Calculations on Ba3SrCl8 (space group Pm-3m) with GGA-PBEsol yield a mass per unit volume of 3.558 g/cm^3, an average nearest-neighbor distance of 3.055 Å, a cell parameter a of 7.150 Å, an average bond length from Sr to its 8 closest atoms of 3.034 Å and an average bond length from Ba to its 8 closest atoms of 3.117 Å. With GGA-PBEsol, we obtain for monoclinic Y3ThP8 (space group Pm) a mass per unit volume of 5.451 g/cm^3, an average nearest-neighbor distance of 2.635 Å, a cell parameter a of 6.535 Å, a length of lattice vector b of 3.629 Å, a c of 9.591 Å and a cell angle beta (conventional cell) of 90.62 degrees. Calculations on orthorhombic AgAu2In (space group F222) with GGA-PBEsol yield a mass per unit volume of 14.37 g/cm^3, an average nearest-neighbor distance of 2.887 Å, an average bond length from Au to its 12 closest atoms of 2.932 Å and an average bond length from Ag to its 12 closest atoms of 2.932 Å. In the lab, RbAgF3 (I4/mcm) shows a = 6.335, c = 8.44 Å (tetragonal distorted perovskite). Calculations on RbAgF3 (space group I4/mcm) with r²SCAN yield a mass per unit volume of 5.036 g/cm^3, an average nearest-neighbor distance of 2.320 Å, a cell parameter a of 6.171 Å, a c of 8.670 Å and an average bond length from Rb to its 12 closest atoms of 3.079 Å.